| Formula | Case | Method | Shortest bond between an Rh atom of the adsorbate and an Rh atom of the surface [Å] | Shortest interfacial C–Rh bond, adsorbate C to surface Rh [Å] | Shortest interfacial O–Rh bond, adsorbate O to surface Rh [Å] | Largest C-C bond length inside the adsorbate [Å] | Maximum Rh–O bond distance in the adsorbate [Å] | Maximum C–O bond distance in the adsorbate [Å] |
|---|---|---|---|---|---|---|---|---|
| Rh(acac)(cod) adsorbed on Rh(111) precovered with 1.3 acac per nm² | 1.57 nm² cell, acac: acetylacetonate, cod: 1,5-cyclooctadiene | rev-vdW-DF2 | 3.01 | 2.16 | 2.10 | 1.54 | 2.11 | 1.40 |